| Compound | Space group | Case | Method | Density of states within about 0.4 eV of the Fermi level [states/eV per atom] |
|---|---|---|---|---|
| In5PtZr | No. 123 | Al(In) (11-fold site), 1/20 substitution | r2SCAN+SOC | 0.407 |
| Zr4GaC2 | Cmcm | - | r2SCAN-L | 0.500 |